According to HSE12s, Ag1 Cu3 Ni2 (P6/mmm, No. 191) (remark: doubtful: the k-mesh, or the interpolation on it, may be too coarse) has a density of electronic states g(E) within roughly 0.2 eV on either side of the Fermi level of 0.320 states/eV per atom.
At the DFT-r2SCAN level, Ge3 O8 Ti1 (C222, No. 21) shows an aggregate shear-wave velocity VS of 4.065 km s⁻¹ and a Debye temperature from elastic constants of 614.5 K.